First-principles data

## NiGe4 (space group P3121), -1% biaxial strain in the (0001) plane
GGA-PBEsol results
V/N: 16.2 Å3/atom